Computed values

Within DFT-r2SCAN, a (0001)-oriented slab of Ca2Mg4Zn intermetallic (thickness t ≈ 15 Å (ordered-cell indices), Li substitution at the outermost Mg sites) is found to have a work function φ of 3.33 eV.
The (100) surface of CaPtAuAl2 intermetallic (space group P4/nmm, No. 129) (6.4 Å thick layer) was studied in DFT-HSE06 (remark: doubtful), where its D(E) averaged from about 0.2 eV below to about 0.2 eV above EF equals 0.309 states/eV per atom.